Formula, Space group, System, Theory, Remark, Surface energy per unit area [J/m²]
antifluorite K2O, Fm-3m, (111) surface, r²SCAN, -, 0.24
P2TiW, "P-3m1, #164", (10-10) slab, r²SCAN, -, 1.63
BaPd3P2, C2/m, (20-1) surface, r²SCAN, -, 0.80
Ga3Ir2La, "Cmcm, #63", (130) slab, r²SCAN, -, 1.23
As4Se4, "P2_1/c, #14", (10-4) slab, r2SCAN+rVV10, -, 0.20
Au2BrI3, "P-1, #2", (10-1) slab, r2SCAN+rVV10, -, 0.19
Li3MnNb4O12, "P1, #1", (1-10) slab, r²SCAN, -, 0.99
CoRuGa, P63/mmc, (21-30) surface, r²SCAN, -, 1.75
Co2Te3O8, C2/c, (001) surface, r²SCAN, -, 0.41
Cr2MgO4, "Fd-3m, #227", (310) slab, r²SCAN, may be polar, 2.04
BiNaO6Ti2, "R3, #146", (10-14) slab, r²SCAN, -, 1.01
Ag2AlInTe4, "I-4, #82", (102) slab, r2SCAN+rVV10, -, 0.45
CuTaF6, R-3, (11-26) surface, r2SCAN+rVV10, -, 0.30
scheelite-type BaO4W, "I4_1/a, #88", (001) slab, r²SCAN, -, 0.45
C4F12S2, "P2_1/c, #14", (001) slab, r2SCAN+D4, -, 0.09
CaLiSb, "F-43m, #216", (211) slab, r²SCAN, -, 0.68
Hf2OZr, "Cc, #9", (010) slab, r²SCAN, -, 2.00
rock-salt CaS, -, (100) slab, r2SCAN+rVV10, -, 0.63
Ge2MgRh, "Cmcm, #63", (113) slab, r²SCAN, perhaps lowered by a distortion, 1.04
B6Nb2Ta3, "Cmmm, #65", (151) slab, r²SCAN, -, 3.16
In2Y3Zn, "P-3m1, #164", (01-13) slab, r²SCAN, -, 1.07
Al2N3Zr5, "R-3m, #166", (10-11) slab, r²SCAN, -, 1.84
P2Cl4, P21/c, (101) surface, r2SCAN+rVV10, -, 0.12
pyrochlore Dy2O7V2, -, (331) slab, r²SCAN, -, 1.07